DFT results

| formula | system | theory | remark | result |
|---|---|---|---|---|
| amorphous InGaZnO4 | Ga atom (bonded to 4 O; 2.82 Å from the defect) at interstitial H (charge +1; as a hydroxyl; nearest metals Ga at 2.4 Å, Ga at 2.7 Å, Zn at 2.7 Å, Ga at 2.8 Å and Ga at 3.2 Å) | r²SCAN | not checked against measurements; a learned potential made the glass; includes a lasting rearrangement of the glass; without the cell's charged background, about 0.2 eV higher per unit of positive charge; with the core hole its sign may differ | initial-state Ga 1s binding energy relative to the average for gallium in the defect-free film 0.47 eV; initial-state Ga 1s core-level binding energy shift relative to the same atom in the defect-free structure 0.11 eV |
| Ga2O3 in the amorphous state | Ga atom (bonded to 5 O; 3.26 Å from the defect) at interstitial H (charge +1; as a hydroxyl; nearest metals Ga at 2.3 Å, Ga at 2.4 Å, Ga at 2.4 Å, Ga at 2.8 Å and Ga at 3.0 Å) | r²SCAN | not checked against measurements; a learned potential made the glass; without the cell's charged background, about 0.2 eV higher per unit of positive charge; with the core hole its sign may differ | initial-state Ga 1s binding energy relative to the average for gallium in the defect-free film 0.25 eV; initial-state Ga 1s core-level binding energy shift relative to the same atom in the defect-free structure 0.17 eV |
| non-crystalline Ga-Zn oxide of metal composition Ga:Zn = 5:1 | Ga atom (bonded to 4 O; to 5 O without the defect; 2.61 Å from the defect) at interstitial H (charge -1; as a hydroxyl; nearest metals Ga at 2.5 Å, Ga at 2.6 Å, Ga at 2.6 Å, Ga at 2.7 Å and Ga at 2.8 Å) | r²SCAN | not checked against measurements; a learned potential made the glass; metals trap two of the electrons, and in HSE06 such forms are almost never as stable as charge +1; without the cell's charged background, about 0.2 eV higher per unit of positive charge; with the core hole its sign may differ | initial-state Ga 1s binding energy relative to the average for gallium in the defect-free film 0.45 eV; initial-state Ga 1s core-level binding energy shift relative to the same atom in the defect-free structure 0.16 eV |
| amorphous oxide with a metal composition of In:Ga:Zn = 2:1:1 | Ga atom (neighbours O at 1.87, 1.93, 2.02, 2.03, 2.05 and 2.24 Å; nearest metal In at 2.83 Å), defect-free quenched configuration #1 | r²SCAN | not checked against measurements; a learned potential made the glass | initial-state Ga 1s binding energy relative to the average for gallium in the defect-free film -0.12 eV |